DFT results

Ca2AuGe2(010) surface [C2/m, monoclinic], 8.9 Å film by r2SCAN -> average nearest-neighbor distance 2.713 Å, height difference between the highest and lowest nuclei in the film 7.064 Å, min. internuclear distance 2.387 Å
Ti4Mo(110) surface [I4/m, tetragonal], 10.1 Å film by r2SCAN -> average nearest-neighbor distance 2.625 Å, height difference between the highest and lowest nuclei in the film 8.625 Å, min. internuclear distance 2.507 Å
VNi8(100) surface [I4/mmm, tetragonal], 11.1 Å film by r2SCAN (remark: doubtful) -> average nearest-neighbor distance 2.420 Å, height difference between the highest and lowest nuclei in the film 9.761 Å, min. internuclear distance 2.396 Å
AcCuF6(11-20) surface [R-3m, rhombohedral], 3.6 Å film by HSE06 -> average nearest-neighbor distance 1.979 Å, height difference between the highest and lowest nuclei in the film 2.545 Å, min. internuclear distance 1.904 Å